ωB97M-V//ωB97X-D3(BJ) predicts that gaseous InMe2(NEt2) (name: (diethylamido)dimethylindium) has a cation relaxation energy (E_relaxed − E_neutral geometry) of -0.57 eV.
ωB97M-V//ωB97X-D3(BJ) gives gaseous RuF(NH2) (name: amidofluororuthenium) (remark: spin-contaminated) a cation relaxation energy (E_relaxed − E_neutral geometry) of -0.24 eV.
ωB97M-V//ωB97X-D3(BJ) gives gaseous SiF(OH)3 (name: fluorotrihydroxysilane) a cation relaxation energy (E_relaxed − E_neutral geometry) of -0.85 eV.
ωB97M-V//ωB97X-D3(BJ) gives gaseous AlHMe (name: hydrido(methyl)aluminium) a cation relaxation energy (E_relaxed − E_neutral geometry) of -0.86 eV and a change in anion energy upon geometry optimization from the neutral structure of -0.30 eV.
ωB97M-V//ωB97X-D3(BJ) gives gaseous Sc(OH)3 (name: trihydroxoscandium) a cation relaxation energy (E_relaxed − E_neutral geometry) of -0.68 eV.
ωB97M-V//ωB97X-D3(BJ) gives gaseous SiMe3(tBu) (name: (tert-butyl)trimethylsilane) a cation relaxation energy (E_relaxed − E_neutral geometry) of -0.99 eV.
ωB97M-V//ωB97X-D3(BJ) predicts that gaseous TiCp(NH2)2 (name: diamido(cyclopentadienyl)titanium) has a cation relaxation energy (E_relaxed − E_neutral geometry) of -0.16 eV.
ωB97M-V//ωB97X-D3(BJ) predicts that gaseous MoClBr4 (name: tetrabromochloromolybdenum) (remark: a ground state's spin is unsure) has a cation relaxation energy (E_relaxed − E_neutral geometry) of -0.12 eV.
ωB97M-V//ωB97X-D3(BJ) gives gaseous SbFBr (name: bromofluoroantimony) a cation relaxation energy (E_relaxed − E_neutral geometry) of -0.12 eV.
ωB97M-V//ωB97X-D3(BJ) predicts that gaseous TeMeCl (name: chloro(methyl)tellurium) has a cation relaxation energy (E_relaxed − E_neutral geometry) of -0.06 eV and a change in anion energy upon geometry optimization from the neutral structure of -1.10 eV.
ωB97M-V//ωB97X-D3(BJ) gives gaseous PtF2 (name: platinum difluoride) a cation relaxation energy (E_relaxed − E_neutral geometry) of -0.10 eV and a change in anion energy upon geometry optimization from the neutral structure of -0.22 eV.
ωB97M-V//ωB97X-D3(BJ) predicts that gaseous TeEtF (name: ethylfluorotellurium) has a cation relaxation energy (E_relaxed − E_neutral geometry) of -0.07 eV and a change in anion energy upon geometry optimization from the neutral structure of -0.72 eV.
ωB97M-V//ωB97X-D3(BJ) predicts that gaseous SnH2(OMe) (name: dihydrido(methoxo)tin) has a cation relaxation energy (E_relaxed − E_neutral geometry) of -0.97 eV and a change in anion energy upon geometry optimization from the neutral structure of -0.68 eV.
ωB97M-V//ωB97X-D3(BJ) predicts that gaseous CrS3 (name: chromium trisulfide) (remark: spin-contaminated) has an E(cation, rearranged minimum) − E(cation, neutral geometry) of -2.23 eV.
ωB97M-V//ωB97X-D3(BJ) gives gaseous MoOI2 (name: diiodooxomolybdenum) a cation relaxation energy (E_relaxed − E_neutral geometry) of -0.16 eV and a change in anion energy upon geometry optimization from the neutral structure of -0.13 eV.
ωB97M-V//ωB97X-D3(BJ) predicts that gaseous WF4Cl (name: chlorotetrafluorotungsten) has a cation relaxation energy (E_relaxed − E_neutral geometry) of -0.48 eV and a change in anion energy upon geometry optimization from the neutral structure of -0.93 eV.